{"compound": "AgIn3Sb2Te2", "space_group": "P-4m2", "system": "neutral Sb vacancy, 32-atom cell", "method": "DFT-PBEsol", "computed gap between filled and empty levels [eV]": 0.000}
{"compound": "Ba2UMnO6", "space_group": "Fm-3m", "method": "hybrid DFT (HSE06)", "computed gap between filled and empty levels [eV]": 1.805, "largest spin moment on one atom [μB]": 4.447}